| crystal | case | theory | remark | transition level above valence band of Si (+2/0) [eV] |
|---|---|---|---|---|
| O-vacancy defect near the interface between Al2O3 and Si(001) | 6.7 Å into the amorphous Al2O3 from interface 1, the upper (001) face of Si against Al2O3, at a site bonded to 3 Al | DFT (r2SCAN) | one site in one model; includes a wider rearrangement of the stack; not converged with the cell's size; a lower structure may be missing; the same calculation in HSE06 missed its lab check | 0.29 |